When CH<sub>3</sub>Br adspecies on the Si termination of tetragonal MoSi<sub>2</sub>(112) is calculated with rev-vdW-DF2 (remark: this method missed its lab check on binding energies), the ΔG<sub>ads</sub> (harmonic approximation, 200 °C, 10 Pa) is 0.62 eV, the ΔG<sub>ads</sub> (harmonic approximation, 300 °C, 10 Pa) is 0.83 eV and the ΔG<sub>ads</sub> (harmonic approximation, 400 °C, 10 Pa) is 1.03 eV.
When NH<sub>3</sub>/NiSi(111) with mixed Ni/Si termination is calculated with RPBE//rev-vdW-DF2 (remark: the same calculation in rev-vdW-DF2 missed its lab check on binding energies), the ΔG<sub>ads</sub> (harmonic approximation, 200 °C, 10 Pa) is 0.43 eV, the ΔG<sub>ads</sub> (harmonic approximation, 300 °C, 10 Pa) is 0.66 eV and the ΔG<sub>ads</sub> (harmonic approximation, 400 °C, 10 Pa) is 0.88 eV.
We ran optB88-vdW//rev-vdW-DF2 on SiH<sub>2</sub>Cl<sub>2</sub>_ads on molybdenum (111) (remark: the same calculation in rev-vdW-DF2 missed its lab check on binding energies; some starts fell apart, so it may be short-lived) and found that its ΔG<sub>ads</sub> (harmonic approximation, 200 °C, 10 Pa) is -0.77 eV, its ΔG<sub>ads</sub> (harmonic approximation, 300 °C, 10 Pa) is -0.52 eV and its ΔG<sub>ads</sub> (harmonic approximation, 400 °C, 10 Pa) is -0.27 eV.
We ran optB88-vdW//rev-vdW-DF2 on the adsorbate cyclo[CH<sub>2</sub>CH<sub>2</sub>CH<sub>2</sub>CH<sub>2</sub>CH<sub>2</sub>] on an Al<sub>3</sub>Sc(111) slab with Al and Sc both in the terminating layer (remark: the same calculation in rev-vdW-DF2 missed its lab check on binding energies) and found that its ΔG<sub>ads</sub> (harmonic approximation, 200 °C, 10 Pa) is 0.67 eV, its ΔG<sub>ads</sub> (harmonic approximation, 300 °C, 10 Pa) is 0.91 eV and its ΔG<sub>ads</sub> (harmonic approximation, 400 °C, 10 Pa) is 1.15 eV.
We ran optB88-vdW//rev-vdW-DF2 on Ru(cymene)(chd) adsorbed on Ru(10-15) (chd: 1,3-cyclohexadiene, cymene: p-cymene) (remark: the same calculation in rev-vdW-DF2 missed its lab check on binding energies) and found that its ΔG<sub>ads</sub> (harmonic approximation, 200 °C, 10 Pa) is -4.12 eV, its ΔG<sub>ads</sub> (harmonic approximation, 300 °C, 10 Pa) is -3.81 eV and its ΔG<sub>ads</sub> (harmonic approximation, 400 °C, 10 Pa) is -3.50 eV.
We ran optB88-vdW//rev-vdW-DF2 on CH<sub>3</sub>NCH<sub>2</sub> adsorbate on TaSi<sub>2</sub>(10-12), Si-terminated (remark: the same calculation in rev-vdW-DF2 missed its lab check on binding energies) and found that its ΔG<sub>ads</sub> (harmonic approximation, 200 °C, 10 Pa) is -0.52 eV, its ΔG<sub>ads</sub> (harmonic approximation, 300 °C, 10 Pa) is -0.24 eV and its ΔG<sub>ads</sub> (harmonic approximation, 400 °C, 10 Pa) is 0.04 eV.
When cyclic CH(CH<sub>2</sub>CH<sub>3</sub>)CH<sub>2</sub>CH<sub>2</sub>CH<sub>2</sub>CH<sub>2</sub> adsorbed on Si-terminated CoSi<sub>2</sub>(111) is calculated with optB88-vdW//rev-vdW-DF2 (remark: the same calculation in rev-vdW-DF2 missed its lab check on binding energies), the ΔG<sub>ads</sub> (harmonic approximation, 200 °C, 10 Pa) is 0.58 eV, the ΔG<sub>ads</sub> (harmonic approximation, 300 °C, 10 Pa) is 0.84 eV and the ΔG<sub>ads</sub> (harmonic approximation, 400 °C, 10 Pa) is 1.08 eV.
We ran rev-vdW-DF2 on cod adsorbed on Ir(211) (cod: 1,5-cyclooctadiene) (remark: this method missed its lab check on binding energies) and found that its ΔG<sub>ads</sub> (harmonic approximation, 200 °C, 10 Pa) is -1.82 eV, its ΔG<sub>ads</sub> (harmonic approximation, 300 °C, 10 Pa) is -1.52 eV and its ΔG<sub>ads</sub> (harmonic approximation, 400 °C, 10 Pa) is -1.23 eV.
We ran rev-vdW-DF2 on CH<sub>3</sub>C(CH<sub>3</sub>)NH_ads on tungsten (110) (remark: this method missed its lab check on binding energies) and found that its ΔG<sub>ads</sub> (harmonic approximation, 200 °C, 10 Pa) is -0.90 eV, its ΔG<sub>ads</sub> (harmonic approximation, 300 °C, 10 Pa) is -0.61 eV and its ΔG<sub>ads</sub> (harmonic approximation, 400 °C, 10 Pa) is -0.32 eV.
When O<sub>3</sub>_ads on platinum (111) is calculated with rev-vdW-DF2 (remark: this method missed its lab check on binding energies), the ΔG<sub>ads</sub> (harmonic approximation, 200 °C, 10 Pa) is -0.63 eV, the ΔG<sub>ads</sub> (harmonic approximation, 300 °C, 10 Pa) is -0.38 eV and the ΔG<sub>ads</sub> (harmonic approximation, 400 °C, 10 Pa) is -0.14 eV.
We ran r2SCAN+rVV10//rev-vdW-DF2 on adsorbed SiCl<sub>3</sub>I on Si–Ti-terminated C54-TiSi<sub>2</sub>(131) (lattice constants ordered a < b < c) (remark: the same calculation in rev-vdW-DF2 missed its lab check on binding energies; an adsorbate has partly split; some starts fell apart, so it may be short-lived) and found that its ΔG<sub>ads</sub> (harmonic approximation, 200 °C, 10 Pa) is -0.87 eV, its ΔG<sub>ads</sub> (harmonic approximation, 300 °C, 10 Pa) is -0.63 eV and its ΔG<sub>ads</sub> (harmonic approximation, 400 °C, 10 Pa) is -0.38 eV.
When SiH2Cl2 adsorbed on Rh(211) is calculated with optB88-vdW//rev-vdW-DF2 (remark: the same calculation in rev-vdW-DF2 missed its lab check on binding energies), the ΔG<sub>ads</sub> (harmonic approximation, 200 °C, 10 Pa) is 0.28 eV, the ΔG<sub>ads</sub> (harmonic approximation, 300 °C, 10 Pa) is 0.52 eV and the ΔG<sub>ads</sub> (harmonic approximation, 400 °C, 10 Pa) is 0.76 eV.